Q: What does r2SCAN with HSE06 band edges give for interstitial O in RbNdMo2O8 (Pbcn) (remark: 4f levels left out)?
A: The (2+/+) charge transition level above the VBM is 1.04 eV, the (2+/+) charge transition level below the CBM is 4.09 eV, the (+/0) charge transition level above the VBM is 1.42 eV, the (+/0) charge transition level below the CBM is 3.71 eV, the (0/2−) charge transition level above the VBM is 3.08 eV and the (0/2−) charge transition level below the CBM is 2.05 eV.

Q: What does r2SCAN with HSE06 band edges give for an aluminum dopant on a hafnium site in trigonal caesium hexafluorohafnate (Cs2HfF6) (No. 164) (remark: further charges may be stable)?
A: The (0/−) charge transition level above the VBM is 3.89 eV and the (0/−) charge transition level below the CBM is 5.68 eV.

Q: What does r²SCAN give for a carbon dopant on a silicon site adjacent to fluorine in an interstitial position in α-quartz silicon(IV) oxide (remark: C_Si–F_i(0) can rearrange into a lower defect; C_Si–F_i can rearrange into a lower defect)?
A: The (0/2−) charge transition level above the VBM is 4.80 eV.

Q: What does HSE give for a vanadium dopant on a niobium site in cubic double perovskite strontium aluminum niobate?
A: The (2+/0) charge transition level above the VBM is 0.51 eV, the (2+/0) charge transition level below the CBM is 4.00 eV, the (0/−) charge transition level above the VBM is 2.11 eV, the (0/−) charge transition level below the CBM is 2.40 eV, the (−/2−) charge transition level above the VBM is 3.18 eV and the (−/2−) charge transition level below the CBM is 1.33 eV.

Task: estimate the r²SCAN result for a tin dopant on a germanium site adjacent to a germanium vacancy in zinc-blende SiGe (No. 216) (ordered alloy) (remark: Sn_Ge–v_Ge(0) can rearrange into a lower defect; Sn_Ge–v_Ge(-1) can rearrange into a lower defect).
Answer: (0/−) charge transition level above the VBM 0.32 eV

Task: estimate the r2SCAN+rVV10 with HSE06 band edges result for a chlorine interstitial in cubic Ca3AsCl3 (No. 221) (remark: further charges may be stable).
Answer: (0/−) charge transition level above the VBM 0.40 eV and (0/−) charge transition level below the CBM 2.33 eV

Task: estimate the DD-RSH-CAM result for a tellurium vacancy in alpha-gallium germanium telluride.
Answer: (0/−) charge transition level above the VBM 0.65 eV, (0/−) charge transition level below the CBM 0.34 eV, (−/2−) charge transition level above the VBM 0.68 eV and (−/2−) charge transition level below the CBM 0.31 eV

Task: estimate the r2SCAN with HSE06 band edges result for F on O's site in Bi3Ga5O12 (Ia-3d) (remark: further charges may be stable).
Answer: (+/−) charge transition level above the VBM 3.63 eV and (+/−) charge transition level below the CBM 0.77 eV